With r2SCAN+rVV10, we obtain for a wurtzite Al$_{0.67}$Sc$_{0.33}$N(0001) film sandwiched between Ir-terminated IrAl(001) electrodes under short-circuit conditions (8 cation planes thick, ordered alloy with zigzag chains of the rarer cation, CsCl-type IrAl strained to fit the film, abrupt single-domain model, polarized from bottom to top, with one N moved from the film's outermost layer into the electrode at the top interface, one per 83 Å², neutral cell, planes counted from the interface that the polarization points away from) (remark: not checked against measurements; the electrode is strained by up to 5.7%) a layer-resolved out-of-plane cation–anion polar shift (cation layer 7) of 0.48 Å and a layer-resolved out-of-plane cation–anion polar shift (cation layer 8) of 0.62 Å. Calculations on the gas-phase silylation CoCl2 + SiHCl3 → Co(SiCl3)Cl + HCl with transition-state theory with Eckart tunneling on r2SCAN-D4//ωB97X-D3(BJ) (remark: not checked against measurements) yield a log10 k at 100 °C (high-pressure limit, k in cm³ molecule⁻¹ s⁻¹) of -28.9, a log10 k at 200 °C (high-pressure limit, k in cm³ molecule⁻¹ s⁻¹) of -24.8, a log10 k at 300 °C (high-pressure limit, k in cm³ molecule⁻¹ s⁻¹) of -22.4 and a log10 k at 400 °C (high-pressure limit, k in cm³ molecule⁻¹ s⁻¹) of -20.8. Calculations on Eu:ZrO$_{2}$ in the antipolar Pbca phase, 12.5 cation% Eu, with compensating V_O on 3.12% of O sites (stress-free, Zr$_{28}$Eu$_{4}$O$_{62}$ SQS supercell, one configuration) with LDA (remark: not checked against measurements; a more distorted form of the stress-free polar phase is lower) yield a ΔE vs. Pca2_1 of -18.1 meV per formula unit. Calculations on an O atom (bonded to 2 In and 1 Ga; 3.66 Å from the defect) at an O vacancy with one H 3.6 Å away (charge -1; as H on metal; the missing O was bonded to 1 In and 2 Ga; the metals nearest to the vacant site are In at 1.5 Å, Ga at 1.7 Å, In at 2.5 Å, Ga at 3.0 Å and Ga at 3.3 Å) in amorphous InGaO_x (In/Ga = 1/2) with r²SCAN (remark: not checked against measurements; a learned potential made the glass; metals trap two of the electrons, and in HSE06 such forms are almost never as stable as charge +1; without the cell's charged background, about 0.2 eV higher per unit of positive charge; with the core hole its sign may differ) yield a ΔE$_{B}$(O 1s, initial state) with respect to the pristine-film O average of -0.03 eV and an initial-state O 1s core-level binding energy shift relative to the same atom in the defect-free structure of -0.07 eV. Calculations on a Ga atom (bonded to 4 O; to 5 O without the defect; 2.41 Å from the defect) at an O vacancy (charge +2; the missing O was bonded to 2 In and 2 Ga; nearest metals Ga at 2.3 Å, In at 2.3 Å, Ga at 2.4 Å, In at 2.6 Å and Ga at 3.4 Å) in amorphous InGaO_x (In/Ga = 3/1) with HSE06 on r2SCAN geometries (remark: such values missed their lab check; a learned potential made the glass; includes a lasting rearrangement of the glass) yield a ⁷¹Ga quadrupole coupling constant (C_Q) of 17.8 MHz. Calculations on Zn on Ga's site next to a vacancy of O in InGaZnO4 [P2/m] (Ga and Zn ordered in rows, charge 0, spin 1/2, on the O site with 2 Ga and 2 Zn at a mean 1.99 Å, about Cs symmetry) with DD-PBE0 on HSE06 geometries (remark: this charge is never the stable one) yield a spin population summed over all Ga atoms of 0.04 electrons, a spin population summed over all In atoms of 0.02 electrons, a spin population summed over all O atoms of 0.37 electrons and a spin population summed over all Zn atoms of 0.57 electrons. With HSE06, we obtain for O-site Cl in amorphous In-Ga mixed oxide ([In]:[Ga] = 1:1) (fourfold O site in the pristine host, with Ga at 2.02 Å and In at 2.09, 2.17 and 2.33 Å) (remark: a learned potential made the glass; not checked against measurements; one site in one model) a Fermi level, counted upwards from the conduction band minimum, at which the ion takes two electrons and parts into a neutral O vacancy and a distant ion (charge +1) of 0.08 eV. With HSE06, we obtain for As on Si's site next to Hf on Si's site in alpha-quartz SiO2 [P3221] (charge 0, spin 1/2, about C1 symmetry, nucleus: O with 1 Si at 1.62 Å and 1 As at 1.79 Å, 1.79 Å from the atom with the most spin) (remark: this charge is never the stable one) a p-projected spin magnetization within the atom's PAW sphere of 0.153 electrons. With RPBE//r2SCAN+rVV10, we obtain for the reaction CH3* + H* → CH4(g) (recombinative desorption) at neighbouring atoms of two dimers in one row (Ge-CH3 and Sn-H) on otherwise H-saturated Ge(001)(2×1) (surface cell area 2.56 nm²) (remark: not checked against measurements) an energy of reaction to the separated products of 0.17 eV, a reaction energy with products still adsorbed of 0.24 eV and a product desorption energy of -0.07 eV. With GGA-PBEsol, we obtain for the Sn impurity on the (110) surface of W [Im$\bar{3}$m] (unreconstructed vicinal (5 4 $\bar{1}$) surface, steps along [1$\bar{1}$1], terrace width 11.6 Å, one Sn per 8.2 Å of step length, Sn substituting for a step-edge W atom) (remark: converged only to about 0.04 eV) a work function minus that of the bare surface of -0.02 eV. Calculations on the point defect Mn$_{i}$ in zinc-blende AlAs [F$\bar{4}$3m] with r2SCAN with HSE06 band edges (remark: a lower state may be missing; such peaks were too low in GaN) yield a luminescence peak if a centre of charge +1 captures a hole radiatively of 0.92 eV. Calculations on O$_{3}$ on clean amorphous Al$_{2}$O$_{3}$ (molecular adsorption, coverage 0.90 nm⁻²) with HSE06-D3//r2SCAN+rVV10 (remark: not checked against measurements; one small patch, and a learned potential made the glass) yield an adsorption energy E$_{ads}$ (negative = exothermic) of -0.91 eV. With PBEsol on HSE06 geometries, we obtain for the Al$_{Si}$-Au$_{Si}$ associate in diamond cubic Si (charge 0, spin 1, about C3v symmetry, nucleus: Au with 3 Si at 2.42 Å and 1 Al at 2.56 Å, part of the defect and with the most spin) (remark: transition-metal guests' couplings missed their lab check; the ground state is unsure; the orbital term is left out, and may be large) an isotropic part of the ¹⁹⁷Au hyperfine tensor of -16.0 MHz and a gold-197 anisotropic hf parameter b (A∥ = a + 2b) of -7.85 MHz. With r²SCAN, we obtain for an O atom (bonded to 3 In and 1 Ga; 3.51 Å from the defect) at an O vacancy holding one H (charge +1; as H on metal; the missing O was bonded to 1 In, 1 Ga and 1 Zn; nearest metals Ga at 1.7 Å, In at 2.3 Å, Zn at 2.4 Å, In at 3.3 Å and Zn at 3.3 Å) in amorphous In-Ga-Zn oxide (In:Ga:Zn = 2:1:2) (remark: not checked against measurements; a learned potential made the glass; without the cell's charged background, about 0.2 eV higher per unit of positive charge; with the core hole its sign may differ) a ΔE$_{B}$(O 1s, initial state) with respect to the pristine-film O average of 0.19 eV and an initial-state O 1s core-level binding energy shift relative to the same atom in the defect-free structure of 0.18 eV. With DD-r2SCAN, we obtain for the point defect V$_{O}$ in hexagonal GeO$_{2}$ (total spin moment of 0 μB in the +2 charge state and 1 μB in the +1 charge state) (remark: one charge is never the lowest (negative U); an unsure charge correction; from an extrapolated curve; such values missed their lab check) an energy released on relaxing charge state +1 from the equilibrium geometry of charge state +2 to its own of 4.55 eV. Calculations on the Cu-Cl pair (Cu on Mo's site and Cl on Mo's site) in Mo [Im-3m] (108-site supercell, 2.40 Å apart, on lattice sites 2.73 Å apart, sharing no host neighbours) with r²SCAN yield a minimum Cl-Mo distance of 2.57 Å and a distance of the chlorine atom from its nominal lattice position of 0.61 Å. Calculations on the band of the antisymmetric deformation of CH3 bonded to N (mixed with the umbrella of CH3 bonded to N; 17 modes per cell) at the reacting site after the step Hf(NMe2)4 → Hf(NMe2)3* + NMe2* on bare (10$\bar{1}$0) surface of AlN (0.9 nm² supercell) with HSE06-D3(BJ) (remark: the product may have lower forms) yield an intensity-weighted average harmonic wavenumber of 1487 cm-1. Calculations on a Zn atom (bonded to 4 O at 1.96 to 2.06 Å) in amorphous InZnO_x (In/Zn = 2/1) (melt-quench model no. 6, without defects) with r²SCAN (remark: such values missed their lab check; a learned potential made the glass) yield an electric quadrupole interaction constant C_Q(⁶⁷Zn) of -15.3 MHz and an EFG asymmetry parameter η of 0.46. With r2SCAN+rVV10, we obtain for P/Pt(100) (single adatom) (remark: not checked against measurements) an adatom binding energy relative to the free atom (negative = bound) of -6.803 eV. Calculations on the band of the antisymmetric N-H stretch of weakly hydrogen-bonded NH2 bonded to Ga and Hf (one mode per cell) at the reacting site after the step N-H* + HfCl4 → N-HfCl3* + HCl on GaN(10-10), with one NH2 on each top Ga and one H on each top N (1.0 nm² cell) with r2SCAN+rVV10 (remark: the product may have lower forms; rough for a hydrogen-bonded group) yield a band position with Morse anharmonic correction of 3313 cm-1. Calculations on the P$_{Si}$-V$_{O}$ associate in ZrSiO$_{4}$ [I4$_{1}$/amd] (charge 0, spin 1/2, about Cs symmetry, nucleus: Zr with 7 O at 2.12 to 2.28 Å, 3.67 Å from the atom with the most spin) with PBEsol on HSE06 geometries (remark: hardly checked against measurements for such a metal; much of the isotropic part may be the PAW potential's error; the isotropic part is numerically unsure by about 3 MHz; the orbital term is left out, and may be large; the isotropic part lacks core polarization) yield an isotropic ⁹¹Zr HFCC of -0.86 MHz. With B3LYP-D4/C-PCM, we obtain for the second transition state in the aqueous cleavage of the Si-H bond of SiH(SiH3)2-H (a cluster model of silicon) by HF (2 further explicit waters, etchant at 1 mol/L, associative path; at this point: Si-H breaks and H transfer) a Si-H bond distance (bond to the leaving group) of 1.590 Å and a magnitude of the imaginary vibrational frequency of 108 cm-1. With RPBE//rev-vdW-DF2, we obtain for the reaction Ir(hfac)(CO)2* → Ir(hfac)(CO)* + CO* on Ir(111) precovered with 11.2 Al per nm² (1.61 nm² cell, hfac: hexafluoroacetylacetonate) (remark: the surface itself rearranges; it may split as it lands; the search may have missed a lower arrangement of the layer) an E$_{TS}$ − E$_{IS}$, with the adsorbed reactant as initial state of 1.09 eV. With r²SCAN, we obtain for the N$_{O}$-N$_{O}$ associate in monoclinic HfO$_{2}$ (4-fold Hf-coordinated O site (mean distance 2.20 Å) and 4-fold Hf-coordinated O site (mean distance 2.20 Å), total magnetic moment 1 μB for q = -1 and 0 μB for q = -2, metastable configuration for q = -2) (remark: one charge is never the lowest (negative U); the pair isn't bound at some charges; the host also self-traps holes; from an extrapolated curve; such barriers missed their lab check, and real ones can be far lower) a classical barrier to hole trapping by the defect in charge state -2, from configuration-coordinate curves of 0.10 eV.